Calculated properties

| Crystal | Symmetry | Theory | Result |
|---|---|---|---|
| C18H8F6N2 | P2_1/c, monoclinic | r2SCAN+rVV10 | 2p orbital population per C atom (occupied states) 2.5; normalized first moment of the occupied C 2p projected density of states about the VBM -4.78 eV; 1s orbital population per H atom (occupied states) 0.7; normalized first moment of the occupied H 1s projected density of states about the VBM -5.41 eV; 2p orbital population per N atom (occupied states) 3.5; normalized first moment of the occupied N 2p projected density of states about the VBM -3.16 eV |
| HfGeVO6 | P4_2nm, tetragonal | r2SCAN+U | 5d orbital population per Hf atom (occupied states) 1.6; normalized first moment of the occupied Hf 5d projected density of states about the VBM -4.01 eV; 4s orbital population per Ge atom (occupied states) 0.6; normalized first moment of the occupied Ge 4s projected density of states about the VBM -8.16 eV; 4p orbital population per Ge atom (occupied states) 0.9; normalized first moment of the occupied Ge 4p projected density of states about the VBM -5.34 eV |